First-principles data

Calculations on the gas-phase dissociative ionization e⁻ + RuCpH(CO)2 → RuCpH(CO)⁺ + CO + 2 e⁻ with ωB97M-V//ωB97X-D3(BJ) (remark: not checked against measurements; far from the other functionals) yield a thermochemical threshold at 0 K of 9.55 eV.